First-principles data

GFN1-xTB (tight binding) run on WMo₂S₄Se₂ in P3m1, +1.5% strain applied along the [11̄00] axis (remark: doubtful: it relaxed to a cell whose proportions differ from the given one's by over 8%) finished: volume = 18.1 Å³/atom
LAK run on α′-Ag3In in Pm-3m finished: mean Fermi velocity = 12.23 10⁵ m/s
DFT (PBE) run on HfMoN₂ in P6̄m2, (112̄0) in-plane biaxial strain of +1.2% finished: lattice constant a = 3.003 Å, lattice constant c = 11.62 Å, density = 11.19 g/cm³, mean distance to the nearest neighbour = 2.246 Å, shortest distance from Hf to its first shell of neighbours = 2.274 Å, longest distance from Hf to its first shell of neighbours = 2.287 Å
DFT (PBE) run on HfZrCSe in R3m, (0001) in-plane biaxial strain of -2.4% (remark: doubtful: the smearing may have much effect on the result) finished: density of states at the Fermi level = 0.324 states/eV per atom